a-Ga2O3, Ga atom (bonded to 6 O; to 5 O without the defect; 3.80 Å from the defect) at an O vacancy (charge 0; the missing O was bonded to 3 Ga; nearest metals Ga at 1.7 Å, Ga at 1.9 Å, Ga at 3.1 Å, Ga at 3.2 Å and Ga at 3.7 Å) / HSE06 on r2SCAN geometries (remark: such values missed their lab check; a learned potential made the glass; includes a lasting rearrangement of the glass) / quadrupole coupling C_Q of ⁷¹Ga 13.6 MHz
gas-phase reaction Ti(vinyl)4 → TiH(vinyl)3 + C2H2 / PBE0-D3(BJ) (remark: not checked against measurements) / reaction enthalpy at 298 K 178.8 kJ/mol / reaction entropy at 298 K and 1 bar 89 J/(mol K)
amorphous SiO2 with 4.1×10¹⁴ OH/cm², reaction O-H* + Ru(EtCp)2 → O-Ru(EtCp)* + EtCpH (Ru(EtCp)2 = bis(ethylcyclopentadienyl)ruthenium) at a full inhibitor layer of 1,3-dimethylimidazol-2-ylidene (bound by IMe + H* → C5H9N2*; 0.7 per nm²), 1.45 nm² supercell, gas pressure 10 Pa / transition-state theory on r2SCAN+rVV10 (remark: not checked against measurements; one patch of a glass that a learned potential made; the slab has a lower form; with estimated vibrations) / Arrhenius activation energy of the reaction from the adsorbed state (250 °C) 2.11 eV / log10 of the prefactor of the reaction from the adsorbed state in s⁻¹ (250 °C) 11.1 / log10 of the rate constant of the reaction from the adsorbed state in s⁻¹ (250 °C) -9.3 / log10 of the reverse rate constant in s⁻¹ (250 °C) 4.4 / Arrhenius activation energy of desorption of the gaseous product (250 °C) 1.78 eV / log10 of the prefactor of desorption of the gaseous product in s⁻¹ (250 °C) 17.7
rs-AlN with 83.3 cation% Ga, stress-free, Ga40Al8N48 SQS supercell, one configuration / r2SCAN+rVV10 / mean Bader charge of Ga 1.77 e / mean Bader charge of Al 2.53 e / mean Bader charge of N -1.90 e